{"formula": "YCo3B2", "sg": "P6/mmm", "case": "at 20 GPa", "xc": "GGA-PBEsol", "min. optical phonon freq. at Γ (imag. as negative) [cm⁻¹]": 180.7}